First-principles data

formula & space group & system & theory & density of electronic states g(E) within roughly 0.2 eV on either side of the Fermi level [states/eV per atom] & average Fermi velocity [10⁵ m/s] & spin polarization near the Fermi level [%] & largest local magnetic moment (spin contribution) [Bohr magnetons] & energy difference ΔE with respect to the unstrained lattice [meV atom⁻¹] & ⟨σ$_∥$⟩ (tension positive) [GPa] \\
\hline
orthorhombic Co$_2$PtAl & #47 & biaxially strained by -0.8% in the (100) plane & GGA-PBEsol & 1.161 & 2.323 & -61.75 & 1.129 & 2.225 & -3.593 \\